DFT-r2SCAN run on Li4SnP6O18 (space group P1), 119Sn Mössbauer spectrum finished: isomeric shift of Sn referred to CaSnO3 or SnO2 = 4.26 mm/s, nuclear quadrupole splitting of Sn = 0.87 mm/s, EFG Vzz (Sn) = -9.81 ×10²¹ V/m², ηQ(Sn) = 0.67